## BaClO4Tc in C2/m, no. 12
DFT-r2SCAN results
m*_DOS (electrons): 5.2 m_0
effective conduction band density of states (300 K): 3e+20 per cm³
energy separation to the next conduction band: 0.02 eV
mh: 3.3 m_0
density-of-states mass md* for holes: 11 m_0
effective density of states for holes at T = 300 K: 9.4e+20 per cm³

## ordered GeTe0.25Se0.75 in Pmn21, no. 31
r²SCAN+rVV10 results
ρ_calc: 5.62 g/cm³

## La2CuTiO6 in P21/c
r²SCAN+U results
Ti–O nearest-neighbor distance: 1.94 angstrom
Cu–O nearest-neighbor distance: 1.95 angstrom
La–O nearest-neighbor distance: 2.41 angstrom

## FeGe2O7Y in C2/m, no. 12
r²SCAN+U shifted to the HSE06 gap results
direct-transition absorption onset at α = 1 × 10⁴ cm⁻¹: 4.21 eV
calculated absorption onset energy minus bandgap: 0.04 eV
direct-transition absorption onset at α = 10 × 10⁴ cm⁻¹: 4.40 eV
α at 589 nm (direct transitions only): 0.00 per μm
ideal solar cell efficiency η (thickness L = 0.5 μm, direct absorption): 0.0 %

## C24H32N2NiO10 in P-1, no. 2
r²SCAN+rVV10 shifted to the HSE06 gap results
direct-transition absorption onset at α = 1 × 10⁴ cm⁻¹: 3.85 eV
calculated absorption onset energy minus bandgap: 0.32 eV
direct-transition absorption onset at α = 10 × 10⁴ cm⁻¹: 4.35 eV
α at 589 nm (direct transitions only): 0.00 per μm
ideal solar cell efficiency η (thickness L = 0.5 μm, direct absorption): 0.2 %

## Li2O4Rb2Zr in C2/m, no. 12
DFT-r2SCAN results
formation energy per atom: -2.42 eV/atom

## PtRh2Sn4 in C2/m, no. 12
DFT-r2SCAN results
average Bader charge of Rh: -0.74 e
average Bader charge of Pt: -0.98 e
average Bader charge of Sn: 0.62 e

## CsPd2Hg in R-3m
DFT-r2SCAN results
palladium 4d density of states at the Fermi energy per eV per palladium atom: 0.21
mercury 5d density of states at the Fermi energy per eV per mercury atom: 0.017

## Ga2HgI2 in R-3m, no. 166
r²SCAN+rVV10 results
VBM-referenced center of mass of the occupied I 5p partial DOS: -3.45 eV

## MnNbPt6 in P4/mmm, no. 123
DFT-r2SCAN results
C11: 344 GPa
C12: 192 GPa
C13: 199 GPa
C33: 336 GPa
C44: 128 GPa
C66: 121 GPa

## CuMgNiTi in F-43m, no. 216
DFT-r2SCAN results
mean atomic volume: 13.8 Å^3/atom

## Cl6GaRb2Y in R-3, no. 148
r²SCAN+rVV10 results
electron band mass: 1.10 m_0